DFT results

[HSE06 on r2SCAN geometries] amorphous In-Ga-O with In:Ga = 1:2, O atom (bonded to 1 In and 2 Ga; 2.91 Å from the defect) at an O vacancy (charge +2; the missing O was bonded to 2 Ga; nearest metals Ga at 1.9 Å, Ga at 2.7 Å, Ga at 2.8 Å, In at 2.8 Å and Ga at 3.1 Å) (remark: such values missed their lab check; a learned potential made the glass): ¹⁷O QCC (C_Q) = 5.11 MHz
[HSE06 on r2SCAN geometries] amorphous Ga-Zn-O with Ga:Zn = 2:1, O atom (bonded to 2 Ga and 1 Zn; 2.91 Å from the defect) (the higher in coupling of 2 such) at an O vacancy with two H 3.4 and 5.8 Å away (charge +2; as one H on metal and a hydroxyl; the missing O was bonded to 2 Ga and 1 Zn; the metals nearest to the vacant site are Ga at 1.7 Å, Ga at 2.0 Å, Zn at 2.2 Å, Ga at 3.3 Å and Zn at 3.4 Å) (remark: such values missed their lab check; a learned potential made the glass; includes a lasting rearrangement of the glass): ¹⁷O QCC (C_Q) = 5.90 MHz
[HSE06 on r2SCAN geometries] amorphous mixed oxide of indium, gallium and zinc in the atomic proportions 4:1:1, O atom (bonded to 1 In and 2 Zn; 3.06 Å from the defect) at interstitial H (charge -1; as H on metal; nearest metals Ga at 1.6 Å, Zn at 1.8 Å, In at 2.5 Å, Zn at 2.7 Å and Ga at 3.1 Å) (remark: such values missed their lab check; a learned potential made the glass; usually not the lowest form at this charge; includes a lasting rearrangement of the glass): ¹⁷O QCC (C_Q) = 5.30 MHz
[LAK on r2SCAN geometries] amorphous mixed oxide of indium, gallium and zinc in the atomic proportions 1:4:1, O atom (bonded to 3 Ga and 1 Zn at 1.93 to 2.05 Å), defect-free, quenched sample 7 (remark: such values missed their lab check; a learned potential made the glass; the sign means little, as η is near 1): ¹⁷O QCC (C_Q) = -1.11 MHz
[DFT-r2SCAN] InGaZnO4 (amorphous, quench rate = 3 K/ps), O atom (bonded to 2 In and 1 Zn; 3.33 Å from the defect) at an O vacancy (charge +2; the missing O was bonded to 2 In, 1 Ga and 1 Zn; nearest metals Zn at 2.3 Å, Ga at 2.3 Å, In at 2.4 Å, In at 2.4 Å and Zn at 3.7 Å) (remark: such values missed their lab check; a learned potential made the glass): ¹⁷O QCC (C_Q) = 3.82 MHz, η_Q = 0.46
[HSE06 on r2SCAN geometries] amorphous In-Ga-O with In:Ga = 1:1, O atom (bonded to 2 In and 1 Ga; to 2 In and 2 Ga without the defect; 2.87 Å from the defect) at an O vacancy holding one H (charge -1; as H on metal; the missing O was bonded to 4 In; nearest metals In at 2.0 Å, In at 2.1 Å, In at 2.3 Å, In at 2.4 Å and In at 3.8 Å) (remark: such values missed their lab check; a learned potential made the glass; it may ionize in a larger cell; metals trap two of the electrons, and in HSE06 such forms are almost never as stable as charge +1): ¹⁷O QCC (C_Q) = 2.88 MHz
[LAK on r2SCAN geometries] amorphous Ga-Zn oxide (Ga:Zn = 1:1), O atom (bonded to 3 Ga; 3.90 Å from the defect) at interstitial H (charge +1; as a hydroxyl; nearest metals Ga at 2.4 Å, Zn at 2.4 Å, Ga at 2.7 Å, Ga at 2.7 Å and Zn at 2.9 Å) (remark: such values missed their lab check; a learned potential made the glass; includes a lasting rearrangement of the glass): ¹⁷O QCC (C_Q) = 5.19 MHz
[DFT-r2SCAN] amorphous mixed oxide of indium, gallium and zinc in the atomic proportions 1:3:6, O atom (bonded to 3 Zn; 2.97 Å from the defect) at an O vacancy with one H 4.0 Å away (charge -1; as H on metal; the missing O was bonded to 2 Ga and 2 Zn; the metals nearest to the vacant site are Ga at 1.3 Å, Zn at 1.8 Å, Zn at 2.0 Å, Zn at 3.1 Å and Ga at 3.6 Å) (remark: such values missed their lab check; a learned potential made the glass; metals trap two of the electrons, and in HSE06 such forms are almost never as stable as charge +1; includes a lasting rearrangement of the glass): ¹⁷O QCC (C_Q) = 4.26 MHz, η_Q = 0.47
[r2SCAN with semicore states] amorphous In-Ga-O with In:Ga = 3:1, O atom (bonded to 2 In and 2 Ga at 1.96 to 2.20 Å), defect-free, quenched sample 8 (remark: such values missed their lab check; a learned potential made the glass): ¹⁷O QCC (C_Q) = 2.74 MHz
[r2SCAN with semicore states] amorphous In-Ga oxide (In:Ga = 2:1), O atom (bonded to 2 In and 1 Ga at 1.84 to 2.15 Å), defect-free, quenched sample 3 (remark: such values missed their lab check; a learned potential made the glass): ¹⁷O QCC (C_Q) = 3.77 MHz
[r2SCAN with semicore states] amorphous In-Zn-O with In:Zn = 5:1, O atom (bonded to 4 In at 2.07 to 2.55 Å), defect-free, quenched sample 3 (remark: such values missed their lab check; a learned potential made the glass): ¹⁷O QCC (C_Q) = 3.53 MHz
[LAK on r2SCAN geometries] amorphous Ga2O3, O atom (bonded to 3 Ga at 1.84 to 1.94 Å) (the 3rd highest in coupling of 3 such), defect-free, quenched sample 5 (remark: such values missed their lab check; a learned potential made the glass): ¹⁷O QCC (C_Q) = -4.55 MHz